Computed values

With the study of adsorption in BEEF-vdW (on RPBE's structures), we obtain for the (100) facet of AlMn6Si in P4/mmm a BEEF-vdW ensemble uncertainty in the O adsorption energy of 0.22 eV.

With r2SCAN, we obtain for Nb2O15Sb4 in P21 a cell volume per atom of 14.7 Å^3/atom.

Calculations on Cu6ZnGe in P4/mmm with r²SCAN+rVV10 yield a B_0 of 155 GPa.

Calculations on the (112) facet of PbSe2 (lead diselenide) in I4/mcm with PBEsol yield an E_surf of 0.28 J m⁻².

With r²SCAN+U, we obtain for the (110) facet of Ca2F6Mn in P42/mnm an ionization potential of 5.91 eV.

With DD-RSH-CAM with spin-orbit coupling, we obtain for alpha-cristobalite germanium dioxide a calculated minimum direct energy gap less the fundamental gap with the dielectric-dependent range-separated hybrid DD-RSH-CAM of 0.00 eV.

With r2SCAN, we obtain for ScAl in Cmcm a calculated band gap of 0.00 eV.

Calculations on the (20-1) facet of Co3Si2U in C2/m with PBEsol yield an E_vac − E_F of 4.00 eV.

With r2SCAN, we obtain for rock-salt tantalum carbide in Fm-3m (NSP calculation) a ΔH_f of -0.69 eV/atom. As measured, TaC (Fm-3m) has a formation enthalpy of -144.1 kJ/mol (298 K).

With the study of a defect (r²SCAN+rVV10, against HSE06's band edges), we obtain for the Na_i defect in Ag2GeSTe2 in Cmc21 an energy of formation of the defect with the Fermi energy at the gap centre, in the growth limit that favours it of 0.99 eV and a formation energy of the interstitial with the Fermi level at midgap, referenced to the pure element of -1.22 eV.

With r2SCAN, we obtain for the (201) facet of SbZr in P213 an E_surf of 1.19 J m⁻².

With r²SCAN+rVV10, we obtain for La4NiSn8 in Pmm2 a magnetization M of 0.00 μB per atom.

Calculations on orthorhombic lithium thiogallate (gap: G0W0) with the Bethe-Salpeter equation (on r²SCAN's bands) yield a S_1 exciton binding energy (BSE) of 0.270 eV, a splitting between the lowest singlet and the lowest bright exciton of 0.000 meV, an offset above S_1 of the lowest singlet exciton that is not optically dark of 0.000 meV and an exciton singlet–triplet splitting of 216.2 meV.

Calculations on Ba3O7Zr2 in I4/mmm with r²SCAN+rVV10 yield an elongation of the equilibrium crystal shape of 1, a Wulff shape flatness of 1.532, a surface area fraction of the dominant form on the equilibrium crystal shape of 43 %, a weighted surface energy γ̄ (Wulff shape) of 1.05 J m⁻², a formation energy of a 5 nm nanoparticle of -3.398 eV/atom and a Wadell sphericity of the Wulff polyhedron of 0.87.

Calculations on Ag8AuCd3Ge4Se4Te12 in Cm with r²SCAN+rVV10 yield a cell volume per atom of 29.8 Å^3/atom.

Calculations on FeMn7 in Fm-3m with r2SCAN yield a ρ of 6.79 g/cm³, a formation energy ΔE_cp relative to the most competing phases of 59 meV per atom, a crystal binding energy relative to isolated atoms of 3.35 eV/atom and a density of states at the Fermi level of 0.68 per eV per atom.

With r²SCANh, we obtain for LiNbO3-type zinc metastannate a magnetization M of 0.00 μB per atom.

Calculations on AlMoO3 in P21/m with r²SCAN+U yield an elongation of the equilibrium crystal shape of 1.02, a Wulff shape flatness of 2.29, a surface area fraction of the dominant form on the equilibrium crystal shape of 48 %, a weighted surface energy γ̄ (Wulff shape) of 0.95 J m⁻² and a formation energy of a 5 nm nanoparticle of -2.462 eV/atom.

Calculations on the V_Se^{0} defect in AgBHg2Se4 in I-4 (Se-rich) with r2SCAN yield a defect formation energy of 0.95 eV.

With r²SCAN+U+rVV10, we obtain for Cu7FeV8O32 in Cm a B_0 of 110 GPa.

Calculations on the V_Ga^{0} defect in BaF7GaMn in C2/c with r2SCAN yield a vacancy-induced change in total magnetic moment of 2.71 μB.

With r²SCANh, we obtain for A-site-ordered perovskite Cr4Cu3LaO12 a calculated band gap of 1.37 eV.

With HSEsol, we obtain for Cs8GaGe8Se32Sm7 in P1 (remark: 4f levels left out) a calculated band gap of 2.28 eV.

With r²SCAN+rVV10, we obtain for perovskite BaZrS3 in Pnma a cell volume per atom of 24.9 Å^3/atom.